monoclinic TiSn$_{3}$S$_{4}$Se$_{4}$ [C2/m], +2.4% uniaxial strain along [001], other dimensions held
functional: WC
remark: doubtful: the gap is so narrow that the bands may be crossed or inverted
computed minimum direct band gap: 0.209 eV